Simulation summary

We ran r2SCAN on trigonal Cu₂Ga₃ (space group P3̄m1, no. 164) (uniaxially strained by +2.25% along [0001], zero transverse strain) and found that its N(E) within ~0.2 eV of EF is 0.349 states/eV per atom, its E_strained − E_unstrained is 4.051 meV/atom and its uniaxial stress (+ tensile, − compressive) is 3.388 GPa.
When tetragonal SrLa₂Ga₃ (space group P4/mmm, no. 123) is calculated with r2SCAN+SOC, the N(E) within ~0.2 eV of EF is 0.572 states/eV per atom.
When Y6InBiO2 (space group Fm-3m) (+1% uniaxial strain along [110], other dimensions held) is calculated with SCAN, the N(E) within ~0.2 eV of EF is 0.905 states/eV per atom.
We ran LDA on TiNi4Ga (space group F-43m) (on the lattice of ZrNi4Ga) and found that its N(E) within ~0.2 eV of EF is 0.977 states/eV per atom.
When tetragonal Hf₂Si (space group I4/mcm, no. 140) ((001) in-plane biaxial strain of +2.4%) is calculated with LDA (remark: doubtful), the N(E) within ~0.2 eV of EF is 0.382 states/eV per atom.
When tetragonal MoNb₂CN₂ (space group I4/mmm, no. 139) is calculated with HISS, the N(E) within ~0.2 eV of EF is 0.268 states/eV per atom.
We ran r2SCAN on PtRh2 (space group P-3m1) (on the lattice of PtPd2) and found that its N(E) within ~0.2 eV of EF is 1.682 states/eV per atom, its average Fermi velocity is 3.796 10⁵ m/s, its orientationally averaged unscreened plasma frequency is 7.915 eV, its ωp (basal plane) is 8.303 eV, its direction-averaged ρλ is 3.934 10⁻¹⁶ Ω m² and its basal-plane ρλ is 3.696 10⁻¹⁶ Ω m².
When tetragonal LaNiSb₂ (space group P4/nmm, no. 129) ((110) in-plane biaxial strain of +1%) is calculated with r2SCAN+SOC, the N(E) within ~0.2 eV of EF is 0.630 states/eV per atom, the E_strained − E_unstrained is 1.798 meV/atom and the avg. in-plane stress (+ = tension) is 1.143 GPa.
We ran HSE03 on rhombohedral Ta₄W (space group R3̄m, no. 166) and found that its N(E) within ~0.2 eV of EF is 0.918 states/eV per atom.
We ran r2SCAN-L on tetragonal TiPt₅P (space group P4/mmm, no. 123) and found that its N(E) within ~0.2 eV of EF is 0.625 states/eV per atom.
When SrPtSi2 (space group R-3m) is calculated with r2SCAN+SOC, the N(E) within ~0.2 eV of EF is 0.281 states/eV per atom and the average Fermi velocity is 7.150 10⁵ m/s.
We ran HSE06 on trigonal SrMgAu₂Sn₂ (space group P3̄m1, no. 164) (with the lattice vectors of SrMgAu₂Ga₂) and found that its N(E) within ~0.2 eV of EF is 0.303 states/eV per atom.
When rhombohedral VRuCoSi₃ (space group R3m, no. 160) ((0001) in-plane biaxial strain of -1%) is calculated with AM05, the N(E) within ~0.2 eV of EF is 0.609 states/eV per atom.
When Nb2W3Mo4 (space group P-3m1) (+0.5% biaxial strain in the (0001) plane) is calculated with PBEsol, the N(E) within ~0.2 eV of EF is 0.506 states/eV per atom, the E_strained − E_unstrained is 1.072 meV/atom and the avg. in-plane stress (+ = tension) is 1.972 GPa.
When Mg2Cu6B (space group Fm-3m) is calculated with rSCAN, the N(E) within ~0.2 eV of EF is 0.248 states/eV per atom.
We ran rVV10 on VSe2 (space group P63mc) (on the lattice of VS2) and found that its N(E) within ~0.2 eV of EF is 0.776 states/eV per atom.